{"compound": "O9 Ta2 V4", "space_group": "P-3c1", "system": "temperature: 300, grain: 50", "method": "r²SCAN+U", "remark": "without scattering by spins", "maximum directional κ_L at 300 K from the r2SCAN+U phonon Boltzmann transport equation [W/m-K]": 11.74, "κ_l,avg (300 K, isotopically pure, BTE, r²SCAN+U) [W/m-K]": 11.28, "BTE-calculated LTC along the a axis at 300 K using r2SCAN+U [W/m-K]": 11.74, "b-axis κ_L at 300 K from the phonon BTE with r2SCAN+U [W/m-K]": 11.74, "lattice thermal conductivity along the c axis at 300 K (BTE, r2SCAN+U) [W/m-K]": 10.23}
{"compound": "PrNi12B6", "space_group": "Cmc21", "method": "r2SCAN", "ratio of the two largest principal plasma energies (smaller/larger)": 0.75, "solar absorptance of a flat surface [%]": 41, "light transmittance τ_v of a layer of thickness 10 nm under daylight illumination [%]": 28, "Q_LSP (−ε′/ε″) at 633 nm": 0.24, "reflectivity at 633 nm [%]": 58, "ΔR between polarizations at 633 nm [points]": 3}
{"compound": "Hf1 S1 Te1", "space_group": "C2/m", "method": "r²SCAN's bands fitted to HSE06's (with spin-orbit coupling)", "bandgap of the input band structure (HSE06 with spin-orbit coupling, negative if the bands overlap) [eV]": 0.42}
{"compound": "Au1 Ba2 Cu1", "space_group": "P63/mmc", "method": "r2SCAN", "ρ_calc [g/cm^3]": 5.79, "energy above the lowest-energy combination of other phases [meV/atom]": 21, "cohesive energy of the solid [eV atom⁻¹]": 3.25, "DOS(E_F) [per eV per atom]": 0.54}